Computed values

At the r2SCAN+rVV10 level, CsRbCd2Sb2 [P-3m1] shows an abs(CQ) for Sb of 241 MHz and a position of the highest-frequency peak in the antimony NQR spectrum of 72.3 MHz.

At the r2SCAN level, Ba2Ag3GaGe4 [P-4m2] shows an abs(CQ) for Ga of 13.8 MHz and a position of the highest-frequency peak in the gallium NQR spectrum of 6.90 MHz.